1. amorphous indium gallium zinc oxide with an atomic ratio of In:Ga:Zn = 5:1:6, Zn atom (bonded to 4 O; 3.14 Å from the defect) at an O vacancy holding two H (charge +2; as one H on metal and a hydroxyl; the missing O was bonded to 1 In and 2 Zn; nearest metals Zn at 1.9 Å, Zn at 2.0 Å, In at 2.2 Å, Zn at 2.7 Å and Zn at 3.1 Å): r2SCAN (remark: such values missed their lab check; a learned potential made the glass) ⁶⁷Zn C_Q 29.4 MHz, quadrupole asymmetry parameter η 0.40
2. amorphous indium gallium zinc oxide with an atomic ratio of In:Ga:Zn = 2:1:2, Zn atom (neighbours O at 1.88, 1.92, 2.00 and 2.06 Å; nearest metal Zn at 3.00 Å; 3.07 Å from the defect) at interstitial H (charge +1; as a hydroxyl; nearest metals Zn at 2.3 Å, Ga at 2.5 Å, Zn at 2.5 Å, In at 2.7 Å and Ga at 2.9 Å): HSE06 on r2SCAN geometries (remark: such values missed their lab check; a learned potential made the glass) ⁶⁷Zn C_Q -25.9 MHz, quadrupole asymmetry parameter η 0.67
3. amorphous oxide of Ga and Zn in the atomic ratio 5:1, Zn atom (bonded to 5 O; 3.88 Å from the defect) at an O vacancy holding one H (charge -1; as H on metal; the missing O was bonded to 3 Ga; nearest metals Ga at 1.6 Å, Ga at 2.1 Å, Ga at 2.2 Å, Zn at 3.2 Å and Ga at 3.6 Å): LAK on r2SCAN geometries (remark: such values missed their lab check; a learned potential made the glass; metals trap two of the electrons) ⁶⁷Zn C_Q -18.4 MHz
4. amorphous oxide of In and Zn in the atomic ratio 1:5, Zn atom (neighbours O at 1.90, 1.91 and 2.00 Å; nearest metal Zn at 3.03 Å; 2.76 Å from the defect) at an O vacancy (charge +2; the missing O was bonded to 3 In and 1 Zn; nearest metals In at 2.3 Å, In at 2.4 Å, In at 2.7 Å, Zn at 2.8 Å and Zn at 3.2 Å): r2SCAN (remark: such values missed their lab check; a learned potential made the glass) ⁶⁷Zn C_Q 47.8 MHz, quadrupole asymmetry parameter η 0.47
5. amorphous oxide of Ga and Zn in the atomic ratio 1:2, Zn atom (bonded to 4 O; 2.44 Å from the defect) at interstitial H (charge +1; as a hydroxyl; nearest metals Zn at 2.4 Å, Zn at 2.5 Å, Ga at 2.6 Å, Zn at 2.7 Å and Ga at 3.4 Å): r2SCAN (remark: such values missed their lab check; a learned potential made the glass; includes a lasting rearrangement of the glass) ⁶⁷Zn C_Q -5.1 MHz, quadrupole asymmetry parameter η 0.53
6. amorphous oxide of In and Zn in the atomic ratio 1:2, Zn atom (bonded to 5 O; 3.60 Å from the defect) at interstitial H (charge -1; as H on metal; nearest metals Zn at 1.6 Å, In at 2.2 Å, Zn at 2.4 Å, Zn at 3.1 Å and In at 3.3 Å): r2SCAN (remark: such values missed their lab check; a learned potential made the glass; usually not the lowest form at this charge) ⁶⁷Zn C_Q 12.5 MHz, quadrupole asymmetry parameter η 0.72
7. amorphous oxide of Ga and Zn in the atomic ratio 1:5, Zn atom (bonded to 4 O; 2.95 Å from the defect) at an O vacancy holding one H (charge -1; as H on metal; the missing O was bonded to 1 Ga and 2 Zn; nearest metals Ga at 1.5 Å, Zn at 1.5 Å, Zn at 1.9 Å, Zn at 3.1 Å and Zn at 3.2 Å): r2SCAN (remark: such values missed their lab check; a learned potential made the glass; it may ionize in a larger cell; metals trap two of the electrons, and in HSE06 such forms are almost never as stable as charge +1) ⁶⁷Zn C_Q -31.1 MHz, quadrupole asymmetry parameter η 0.36
8. amorphous In-Ga-Zn oxide (In:Ga:Zn = 1:1:2), Zn atom (bonded to 4 O at 1.94 to 2.14 Å) (the higher in coupling of 2 such), defect-free, quenched sample 7: HSE06 on r2SCAN geometries (remark: such values missed their lab check; a learned potential made the glass) ⁶⁷Zn C_Q 25.3 MHz
9. amorphous In-Zn oxide (In:Zn = 1:3), Zn atom (bonded to 4 O; 3.68 Å from the defect) at an O vacancy (charge +2; the missing O was bonded to 2 In and 1 Zn; nearest metals In at 2.4 Å, In at 2.4 Å, Zn at 2.7 Å, Zn at 3.0 Å and Zn at 3.4 Å): LAK on r2SCAN geometries (remark: such values missed their lab check; a learned potential made the glass) ⁶⁷Zn C_Q -15.9 MHz
10. amorphous oxide of Ga and Zn in the atomic ratio 2:1, Zn atom (bonded to 4 O; 3.19 Å from the defect) at interstitial H (charge -1; as a hydroxyl; nearest metals Ga at 2.5 Å, Ga at 2.5 Å, Ga at 2.6 Å, Ga at 3.0 Å and Ga at 3.1 Å): r2SCAN (remark: such values missed their lab check; a learned potential made the glass; metals trap two of the electrons; includes a lasting rearrangement of the glass) ⁶⁷Zn C_Q 16.0 MHz, quadrupole asymmetry parameter η 0.87
11. amorphous indium gallium zinc oxide with an atomic ratio of In:Ga:Zn = 1:1:4, Zn atom (bonded to 4 O; 3.84 Å from the defect) at an O vacancy (charge 0; the missing O was bonded to 1 In, 1 Ga and 2 Zn; nearest metals Ga at 1.6 Å, Zn at 1.7 Å, In at 2.1 Å, Zn at 2.6 Å and Ga at 3.3 Å): r2SCAN (remark: such values missed their lab check; a learned potential made the glass) ⁶⁷Zn C_Q -25.4 MHz, quadrupole asymmetry parameter η 0.61
12. low-density a-InGaZnO4 (ρ = 5.53 g/cm³), Zn atom (bonded to 5 O; 2.53 Å from the defect) at interstitial H (charge +1; as a hydroxyl; nearest metals Ga at 2.3 Å, Zn at 2.4 Å, Zn at 2.5 Å, Zn at 2.5 Å and Ga at 2.9 Å): LAK on r2SCAN geometries (remark: such values missed their lab check; a learned potential made the glass) ⁶⁷Zn C_Q -21.4 MHz